{"formula": "CHCC(CH)O_ads on iridium (100)", "xc": "r2SCAN+rVV10//rev-vdW-DF2", "remark": "the same calculation in rev-vdW-DF2 missed its lab check", "formation energy (against CH4(g), H2O(g) and H2(g)) [eV]": 4.28}
{"formula": "atomic Co adsorbed on Al/Co-terminated CoAl(110) precovered with 4.4 AlCl per nm²", "case": "supercell area of 0.91 nm²", "xc": "r2SCAN+rVV10//rev-vdW-DF2", "remark": "the same calculation in rev-vdW-DF2 missed its lab check on clean surfaces; the energy of spin polarization is rev-vdW-DF2's; the slab's lower magnetic state isn't used", "formation energy (against Co(s)) [eV]": 0.86}
{"formula": "chlorine interstitial (Cl_i) in amorphous Ga-Zn oxide with Ga:Zn = 2:1", "case": "at a site hosting a chloride anion at q = -1, Cl coordinated to Zn (2.25 Å) and Ga (2.55 Å), E_F = E_C, ½Cl2 reference", "xc": "DD-PBE0", "remark": "a learned potential made the glass; not checked against measurements; one site in one model; includes a lasting rearrangement of the glass", "formation energy (charge -1) [eV]": -1.85}
{"formula": "interstitial O in amorphous In-Ga-Zn oxide (In:Ga:Zn = 1:2:1)", "case": "at a site where it rests at charge 0 as a peroxide ion, with O bonded to Ga at 1.87 Å, Zn at 2.22 Å, and O bonded to Zn at 1.96 Å, In at 2.15 Å, Fermi level at the conduction band minimum, against ½O2", "xc": "r²SCAN", "remark": "a learned potential made the glass; not checked against measurements, and a related check on crystals missed; one site in one model; includes a lasting rearrangement of the glass", "formation energy (charge -2) [eV]": -0.82}
{"formula": "Cu(cyclo[CCHCHCHCH]) adsorbed on Al/Cu-terminated η2-CuAl(001) (axes b < c < a)", "xc": "rev-vdW-DF2", "remark": "this method missed its lab check", "formation energy (against Cu(s), CH4(g) and H2(g)) [eV]": 5.63}
{"formula": "H_i near the amorphous-SiO2/β-Ga2O3(010) heterointerface", "case": "2.1 Å into the β-Ga2O3 from interface 2, bonded to 1 O at charge +1, bonded to 1 O at charge -1, Fermi level at the VBM of β-Ga2O3, against H2 molecules", "xc": "HSE", "remark": "one site in one model; the H stays a proton, with its electrons on the stack's own atoms; not checked against measurements", "formation energy (charge -1) [eV]": 4.53}
{"formula": "MoCp(NO) adsorbed on Mo(111)", "xc": "optB88-vdW//rev-vdW-DF2", "remark": "the same calculation in rev-vdW-DF2 missed its lab check; some starts fell apart, so it may be short-lived", "formation energy (against Mo(s), CH4(g), NH3(g), H2O(g) and H2(g)) [eV]": 4.65}
{"formula": "Rh(PF3) adsorbed on Rh(100)", "xc": "r2SCAN+rVV10//rev-vdW-DF2", "remark": "the same calculation in rev-vdW-DF2 missed its lab check; a ligand is bound by another atom than usual", "formation energy (against Rh(s), HF(g), PH3(g) and H2(g)) [eV]": -2.80}
{"formula": "SiHCl2 on PF3-covered, Si-terminated CoSi2(111) (PF3 coverage 1.8 nm⁻²)", "case": "supercell area of 1.12 nm²", "xc": "RPBE//rev-vdW-DF2", "remark": "the same calculation in rev-vdW-DF2 missed its lab check on clean surfaces", "formation energy (against HCl(g), SiH4(g) and H2(g)) [eV]": -1.65, "change in adsorption energy from the clean surface (positive if weaker) [eV]": 0.09}
{"formula": "SiHI2/Si-terminated NiSi2(111) with an Ni precoverage of 15.6 nm⁻²", "case": "supercell area of 1.15 nm²", "xc": "r2SCAN+rVV10//rev-vdW-DF2", "remark": "the same calculation in rev-vdW-DF2 missed its lab check on clean surfaces", "formation energy (against HI(g), SiH4(g) and H2(g)) [eV]": -4.49, "change in adsorption energy from the clean surface (positive if weaker) [eV]": -1.89}
{"formula": "interstitial H near the interface of pseudomorphic Ge on Si(001)", "case": "6.8 Å into the Si from interface 1, bonded to 2 Si at charge +1, bonded to 1 Si at charge -1, Fermi level at the VBM of Ge, against H2 molecules", "xc": "HISS", "remark": "one site in one model; not checked against measurements", "formation energy (charge +1) [eV]": 1.71, "formation energy (charge 0) [eV]": 1.88, "formation energy (charge -1) [eV]": 1.77}
{"formula": "Hf(CH3O)(MeCp)2(CH3)(NH) adsorbed on Hf/N-terminated HfN(100)", "xc": "RPBE//rev-vdW-DF2", "remark": "the same calculation in rev-vdW-DF2 missed its lab check; some starts fell apart, so it may be short-lived", "formation energy (against Hf(s), CH4(g), H2O(g), NH3(g) and H2(g)) [eV]": 13.33}
{"formula": "CH2CHCH2-precovered Ru(0001) (2.9 CH2CHCH2 per nm²) with adsorbed CH2CH2OH", "case": "supercell area of 1.02 nm²", "xc": "rev-vdW-DF2", "remark": "this method missed its lab check on clean surfaces", "formation energy (against CH4(g), H2O(g) and H2(g)) [eV]": 1.48, "change in adsorption energy from the clean surface (positive if weaker) [eV]": 0.28}
{"formula": "N substituting for O near the a-HfO2/a-InGaZn4O7 interface", "case": "1.7 Å into the amorphous HfO2 from interface 2, at a site bonded to 3 Hf, Fermi level at the VBM of amorphous InGaZn4O7, against N2 molecules and O2 molecules", "xc": "HSE", "remark": "one site in one model; not checked against measurements", "formation energy (charge +1) [eV]": 2.69, "formation energy (charge 0) [eV]": 5.28}
{"formula": "O_i point defect near the interface of a-Al2O3 on a-InGaZnO4", "case": "6.0 Å into the amorphous InGaZnO4 from interface 2, bonded to 2 O at charge +2, bonded to 1 Ga + 3 In + 1 Zn at charge -2, Fermi level at the VBM of amorphous InGaZnO4, against O2 molecules", "xc": "HISS", "remark": "one site in one model; the defect moves or rebonds away from this site; not checked against measurements", "formation energy (charge 0) [eV]": 1.00}
{"formula": "interstitial O in amorphous InGaZnO4 of low density (5.53 g/cm³)", "case": "at a site where it rests at charge 0 as a peroxide ion, with O bonded to Zn at 1.98 Å, In at 2.17 Å, and O bonded to Ga at 1.99 Å, Zn at 2.05 Å, In at 2.57 Å, Fermi level at the conduction band minimum, against ½O2", "xc": "HSE", "remark": "a learned potential made the glass; not checked against measurements, and a related check on crystals missed; one site in one model", "formation energy (charge -2) [eV]": -0.86}
{"formula": "interstitial H near the interface of amorphous Al2O3 on monolayer MoS2", "case": "6.5 Å into the amorphous Al2O3 from interface 1, bonded to 1 O at charge +1, bonded to 2 Al at charge -1, Fermi level at the VBM of monolayer MoS2, against H2 molecules", "xc": "HSE06+D3(BJ)", "remark": "one site in one model; not checked against measurements", "formation energy (charge +1) [eV]": -1.96}
{"formula": "SiH2I adsorbate on tetragonal WSi2(112) (Si termination) precovered with CH3 at 4.8 nm⁻²", "case": "supercell area of 1.24 nm²", "xc": "optB88-vdW//rev-vdW-DF2", "remark": "the same calculation in rev-vdW-DF2 missed its lab check on clean surfaces; the surface itself rearranges", "formation energy (against SiH4(g), HI(g) and H2(g)) [eV]": -1.20}
{"formula": "Al/Ru-terminated RuAl(110) with adsorbed Ru(CH3)F4", "xc": "r2SCAN+rVV10//rev-vdW-DF2", "remark": "the same calculation in rev-vdW-DF2 missed its lab check; some starts fell apart, so it may be short-lived; the slab's lower magnetic state isn't used", "formation energy (against Ru(s), CH4(g), HF(g) and H2(g)) [eV]": -0.90}
{"formula": "Ga vacancy near the interface between Al2O3 and Ga-terminated GaAs(001)", "case": "6.1 Å into the GaAs from interface 1, the upper cation-terminated (001) face of GaAs against Al2O3, at a site bonded to 4 As, Fermi level at the VBM of GaAs, against α-Ga", "xc": "HSE", "remark": "one site in one model; not converged with the cell's size; a broken-symmetry spin state; a hybrid's energy for a metal is a doubtful reference; not checked against measurements", "formation energy (charge -1) [eV]": 4.32}
{"formula": "an O vacancy near the interface of monoclinic ZrO2(001) on amorphous SiO2", "case": "3.5 Å into the monoclinic ZrO2 from interface 2, at a site bonded to 3 Zr, Fermi level at the VBM of monoclinic ZrO2, against O2 molecules", "xc": "r²SCAN", "remark": "one site in one model; not checked against measurements", "formation energy (charge 0) [eV]": 6.47}
{"formula": "atomic H on mixed-terminated (Al/Ni) NiAl(110) precovered with 5.3 Al(CH3) species per nm²", "case": "supercell area of 0.94 nm²", "xc": "RPBE//rev-vdW-DF2", "remark": "the same calculation in rev-vdW-DF2 missed its lab check on clean surfaces", "formation energy (against H2(g)) [eV]": -0.06, "change in adsorption energy from the clean surface (positive if weaker) [eV]": 0.12}
{"formula": "SiH3SiH2SiH2 adsorbed on Si-terminated HfSi(210) (axes b < c < a)", "xc": "RPBE//rev-vdW-DF2", "remark": "the same calculation in rev-vdW-DF2 missed its lab check; an adsorbate has partly split", "formation energy (against SiH4(g) and H2(g)) [eV]": -0.99}
{"formula": "Ni(CH2CHCH2)Cp adsorbed on Ni-terminated δ-Ni2Si(100) (axes b < a < c) precovered with 1.9 CH2CHCH2 per nm²", "case": "supercell area of 1.05 nm²", "xc": "rev-vdW-DF2", "remark": "this method missed its lab check on clean surfaces", "formation energy (against Ni(CH2CHCH2)Cp(g)) [eV]": -2.03}